Calculated properties

[TM] ThAsS [P4/nmm, no. 129], (100) surface plane, 7.9 Å film (remark: doubtful: it includes the strain energy of another functional's geometry): surface formation energy = 1.09 J/m2
[MACE-MPA-0 (machine-learned potential)] SrSeO4 [Cmcm, no. 63], (001) surface plane, 11.3 Å film: surface formation energy = 0.42 J/m2
[MACE-MPA-0 (machine-learned potential)] Al3Ru6Nb2Ti [Immm, no. 71], (001) surface plane, 6.5 Å film: surface formation energy = 2.34 J/m2
[r2SCAN+D3(BJ)] Ag2MgSiS4 [I-42m, no. 121], (100) surface plane, 5.5 Å film: surface formation energy = 0.53 J/m2
[PET-OMAD-S (machine-learned potential)] NbMoN [P4/nmm], (110) surface, 8.7 Å film: surface formation energy = 2.18 J/m2
[HSE] BiMgBaF [P4/nmm, no. 129], (100) surface plane, 13.9 Å film: surface formation energy = 0.57 J/m2
[rev-vdW-DF2] Ga2CuPt4La [R-3m, no. 166], (11-20) surface plane, 4.2 Å film (remark: doubtful: it includes the strain energy of another functional's geometry): surface formation energy = 1.45 J/m2
[GGA-PBEsol] Fe5Al4Si [P4/mmm], (101) surface, 5.5 Å film: surface formation energy = 2.59 J/m2